Calculated properties

Crystal, Space group, Case, Method, Remark, Result
cubic InTe, Fm-3m, at 2 GPa, PBE+D3, -, N(E) within ~0.2 eV of E_F 0.457 states/eV per atom
GeMo3C3Sn, P3m1, at 20 GPa, DFT-PBE, -, V/N 14.0 A^3/atom
monoclinic Ca2CdZnO4, Pm, -, HSE06@PBE, -, calculated energy gap 2.88 eV
orthorhombic Al3AsSb2, Imm2, -, DFT-PBEsol, -, lowest zone-center optical phonon frequency (negative if imaginary) 62.50 cm-1
rhombohedral Cs2ZrCl3Br3, R3m, at 3 GPa, DFT-r2SCAN, -, V/N 29.8 A^3/atom
MgMn2Se3, Cmcm, -, DFT-PBE, -, V/N 19.9 A^3/atom
tetragonal Pb2HfSnO6, P4/mmm, at 15 GPa, DFT-r2SCAN, -, ΔV/V -6.913 %
cubic CaMg4Nd, F-43m, -, DFT-r2SCAN, not the ground state, formation energy from the elements -0.11 eV/atom